Simulation summary

Na2LiVS4 (I-42m)
functional: HSE06
calculated least direct gap: 2.00 eV

Ta2Sn2O7 (I4_1md)
functional: an independent-particle absorption spectrum (r2SCAN, shifted to HSE06's gap)
birefringence at 589 nm: 0.075
refractive index at 589 nm: 2.58
calculated height of the onset of absorption above the band gap: 0.16 eV